Simulation summary

diamond cubic Si (Fd-3m), Au on Si's site next to Te on Si's site, net spin 1 μB at charge 0 and 0 μB at charge -1; r2SCAN meta-GGA (remark: from an extrapolated curve; such values missed their lab check); structural relaxation energy of the q = 0 state from the atomic positions of the q = -1 state: 0.13 eV; Huang-Rhys parameter for charge state 0, from the relaxed geometry of charge state -1: 8.5
polar orthorhombic HfO₂ (No. 29), substitutional C on the O site, on the O site with 3 Hf neighbours at a mean 2.10 Å, net spin 0 μB at charge 0 and 1 μB at charge -1, in a metastable form at charge -1; r2SCAN meta-GGA (remark: a lower electronic state was found; such values missed their lab check); structural relaxation energy of the q = 0 state from the atomic positions of the q = -1 state: 1.11 eV
AlN, interstitial O atom, net spin 1 μB at charge +1 and 0 μB at charge 0; HISS (remark: the same atoms are lower as another defect; such values missed their lab check); structural relaxation energy of the q = +1 state from the atomic positions of the q = 0 state: 1.66 eV; Huang-Rhys parameter for charge state +1, from the relaxed geometry of charge state 0: 36; effective phonon energy ħΩ in charge state +1, along the +1/0 configuration coordinate: 43 meV; structural relaxation energy of the q = 0 state from the atomic positions of the q = +1 state: 1.40 eV; Huang-Rhys parameter for charge state 0, from the relaxed geometry of charge state +1: 24; effective phonon energy ħΩ in charge state 0, along the +1/0 configuration coordinate: 53 meV
corundum (Al₂O₃), substitutional Ge on the Al site next to a vacant O site, net spin 0 μB at charge +3 and 1 μB at charge +2, in a metastable form at charge +3; r2SCAN meta-GGA (remark: one charge is never the lowest (negative U); the pair isn't bound at some charges; such values missed their lab check); structural relaxation energy of the q = +3 state from the atomic positions of the q = +2 state: 1.55 eV; Huang-Rhys parameter for charge state +3, from the relaxed geometry of charge state +2: 35; effective phonon energy ħΩ in charge state +3, along the +3/+2 configuration coordinate: 37 meV; structural relaxation energy of the q = +2 state from the atomic positions of the q = +3 state: 1.69 eV; Huang-Rhys parameter for charge state +2, from the relaxed geometry of charge state +3: 38; effective phonon energy ħΩ in charge state +2, along the +3/+2 configuration coordinate: 38 meV
low quartz (SiO₂), substitutional C on the O site next to an interstitial Li atom, net spin 1 μB at charge +2 and 2 μB at charge +1, in a metastable form at charge +2; DD-r2SCAN (remark: one charge is never the lowest (negative U); it has rearranged away from the named sites; the pair isn't bound at some charges; such values missed their lab check); structural relaxation energy of the q = +2 state from the atomic positions of the q = +1 state: 1.80 eV; structural relaxation energy of the q = +1 state from the atomic positions of the q = +2 state: 1.17 eV
wurtzite GaN (P63mc), Fe on Ga's site next to a vacancy of N, net spin 4 μB at charge 0 and 3 μB at charge -1; HSE06 hybrid DFT (remark: such values missed their lab check); structural relaxation energy of the q = 0 state from the atomic positions of the q = -1 state: 0.85 eV; Huang-Rhys parameter for charge state 0, from the relaxed geometry of charge state -1: 36; effective phonon energy ħΩ in charge state 0, along the 0/-1 configuration coordinate: 20 meV; structural relaxation energy of the q = -1 state from the atomic positions of the q = 0 state: 0.89 eV; Huang-Rhys parameter for charge state -1, from the relaxed geometry of charge state 0: 29; effective phonon energy ħΩ in charge state -1, along the 0/-1 configuration coordinate: 27 meV
rutile GeO₂ (No. 136), substitutional Rh on the Ge site, net spin 1 μB at charge 0 and 0 μB at charge -1; r2SCAN meta-GGA (remark: such values missed their lab check); structural relaxation energy of the q = 0 state from the atomic positions of the q = -1 state: 0.66 eV; Huang-Rhys parameter for charge state 0, from the relaxed geometry of charge state -1: 8.5; effective phonon energy ħΩ in charge state 0, along the 0/-1 configuration coordinate: 69 meV; structural relaxation energy of the q = -1 state from the atomic positions of the q = 0 state: 0.68 eV; Huang-Rhys parameter for charge state -1, from the relaxed geometry of charge state 0: 8.5; effective phonon energy ħΩ in charge state -1, along the 0/-1 configuration coordinate: 71 meV
HfZrO4 (Pc), C on O's site, on the O site with 2 Hf + 2 Zr neighbours at a mean 2.19 Å, net spin 1 μB at charge -1 and 0 μB at charge -2; r2SCAN meta-GGA (remark: one charge is never the lowest (negative U); such values missed their lab check); structural relaxation energy of the q = -1 state from the atomic positions of the q = -2 state: 0.94 eV; Huang-Rhys parameter for charge state -1, from the relaxed geometry of charge state -2: 26; effective phonon energy ħΩ in charge state -1, along the -1/-2 configuration coordinate: 29 meV; structural relaxation energy of the q = -2 state from the atomic positions of the q = -1 state: 0.97 eV; Huang-Rhys parameter for charge state -2, from the relaxed geometry of charge state -1: 26; effective phonon energy ħΩ in charge state -2, along the -1/-2 configuration coordinate: 30 meV
ZnO, substitutional As on the O site, net spin 0 μB at charge +5 and 1 μB at charge +4, in a metastable form at charge +5; HISS (remark: it has rearranged away from the named sites; one charge is never the lowest (negative U); the same atoms are lower as another defect; an unsure charge correction; such values missed their lab check); structural relaxation energy of the q = +5 state from the atomic positions of the q = +4 state: 2.53 eV
GaAs, interstitial Ta atom, net spin 2 μB at charge +1 and 1 μB at charge 0; r2SCAN meta-GGA (remark: one charge would lose its carrier to a band; such values missed their lab check); structural relaxation energy of the q = +1 state from the atomic positions of the q = 0 state: 0.19 eV; Huang-Rhys parameter for charge state +1, from the relaxed geometry of charge state 0: 16; effective phonon energy ħΩ in charge state +1, along the +1/0 configuration coordinate: 11 meV; structural relaxation energy of the q = 0 state from the atomic positions of the q = +1 state: 0.18 eV; Huang-Rhys parameter for charge state 0, from the relaxed geometry of charge state +1: 14; effective phonon energy ħΩ in charge state 0, along the +1/0 configuration coordinate: 12 meV
4H-SiC, Si-on-C antisite next to an interstitial O atom, on the quasi-cubic site of C, net spin 1 μB at charge +1 and 0 μB at charge 0; HISS (remark: one charge is never the lowest (negative U); such values missed their lab check); structural relaxation energy of the q = +1 state from the atomic positions of the q = 0 state: 0.76 eV; Huang-Rhys parameter for charge state +1, from the relaxed geometry of charge state 0: 20; effective phonon energy ħΩ in charge state +1, along the +1/0 configuration coordinate: 35 meV; structural relaxation energy of the q = 0 state from the atomic positions of the q = +1 state: 0.97 eV; Huang-Rhys parameter for charge state 0, from the relaxed geometry of charge state +1: 20; effective phonon energy ħΩ in charge state 0, along the +1/0 configuration coordinate: 45 meV
beta-Si3N4 (P63/m), Hf on Si's site next to interstitial O, net spin 0 μB at charge 0 and 1 μB at charge -1; r2SCAN meta-GGA (remark: a lower electronic state was found; one charge is never the lowest (negative U); such values missed their lab check); structural relaxation energy of the q = 0 state from the atomic positions of the q = -1 state: 2.00 eV; structural relaxation energy of the q = -1 state from the atomic positions of the q = 0 state: 3.11 eV
beta-Ga₂O₃ (No. 12), substitutional Mg on the Ga site next to a vacant Ga site, on the Ga site with 4 O neighbours at a mean 1.84 Å and the Ga site with 4 O neighbours at a mean 1.84 Å, net spin 2 μB at charge +2 and 1 μB at charge +1; HISS (remark: the same atoms are lower as another defect; such values missed their lab check); structural relaxation energy of the q = +2 state from the atomic positions of the q = +1 state: 1.47 eV; Huang-Rhys parameter for charge state +2, from the relaxed geometry of charge state +1: 36; effective phonon energy ħΩ in charge state +2, along the +2/+1 configuration coordinate: 36 meV; structural relaxation energy of the q = +1 state from the atomic positions of the q = +2 state: 1.57 eV; Huang-Rhys parameter for charge state +1, from the relaxed geometry of charge state +2: 36; effective phonon energy ħΩ in charge state +1, along the +2/+1 configuration coordinate: 40 meV